First-principles data

HSE06@PBE run on ferroelectric orthorhombic hafnium dioxide, uniaxial [010] strain of +1.6% finished: computed minimum vertical band gap = 6.614 eV [experimental value: unstrained HfO2 (phase not stated): smallest direct gap 5.9 eV]
GGA-PBE run on orthorhombic tritantalum pentanitride (No. 63), (001) biaxial strain, ε_∥ = -3.6%, ε_⊥ = 0 finished: computed minimum vertical band gap = 1.504 eV
PBE+D3(BJ) run on CdI2-type magnesium dibromide (No. 164), biaxial ε_∥ = +1%, (0001) plane finished: computed minimum vertical band gap = 4.239 eV [experimental value: unstrained MgBr2 (P-3m1): band gap 8.2 eV]
HSE06@PBE run on monoclinic ordered Cd0.5Zn0.5Se0.5Te0.5 (No. 6), biaxial ε_∥ = +1%, (001) plane finished: computed minimum vertical band gap = 1.321 eV